Computed values

Q: What does LDA give for Ag2Cu3Se4 (P-43m) (-0.8% biaxial strain in the (001) plane)?
A: The total energy per atom referenced to zero strain is 0.283 meV per atom and the ⟨σ$_{∥}$⟩ (tension positive) is -0.262 GPa.

Q: What does SevenNet-l3i5 (machine-learned potential) give for CsAuBr2Cl (Cm, No. 8) (under 0.5 GPa) (remark: doubtful)?
A: The volume is 34 Å^3/atom.

Task: estimate the PBE+D2 result for In$_{3}$GaSe$_{3}$S (P3m1).
Answer: hole effective mass (harmonic mean over directions) 0.163 m0

Task: estimate the LDA result for InBNAs (P-6m2).
Answer: volume 18 Å^3/atom

Q: What does PBEsol give for Pb$_{3}$ZrNb$_{2}$O$_{9}$ (P4/mmm) (-2% equibiaxial strain in (001))?
A: The volume is 13 Å^3/atom.

Task: estimate the PBE result for BaSrPb$_{2}$O$_{6}$ (P4/mmm) (remark: doubtful).
Answer: density of states within about 0.2 eV of the Fermi energy 0.106 states/eV per atom

Task: estimate the LDA result for MnFe$_{2}$Al (I4/mmm) (at 3 GPa).
Answer: largest single-site spin moment (m$_{max}$) 2.006 μ_B

Q: What does LDA give for PdPt2NiSi2 (R-3m)?
A: The ρ is 11.63 g/cm³, the average nearest-neighbor distance ⟨d$_{NN}$⟩ is 2.391 Å, the length of lattice vector a is 3.374 Å, the unit-cell edge length c is 26.56 Å and the average nearest-neighbor distance at the 8-coordinate Pd site is 2.809 Å.

Task: estimate the r2SCAN result for InGa3Al2As6 (P3m1) (+0.5% biaxial strain in the (11-20) plane).
Answer: length of lattice vector a 4.058 Å, unit-cell edge length c 20.16 Å, ρ 4.798 g/cm³, average nearest-neighbor distance ⟨d$_{NN}$⟩ 2.480 Å, shortest bond length from In to its first coordination sphere 2.568 Å and largest In–ligand distance in the first coordination shell 2.647 Å

Q: What does PBE give for Co$_{2}$PtNi (Pmmm)?
A: The magnetic moment per atom is 1.2 μ_B/atom.

Q: What does PBE give for Ge$_{2}$HfZrO$_{6}$ (R3m) (at 6 GPa)?
A: The volume is 14 Å^3/atom.

Q: What does PBE give for Ca4Nb2O9 (P-3m1) (on the lattice of Sr4Nb2O9)?
A: The calculated minimum direct band gap is 3.014 eV.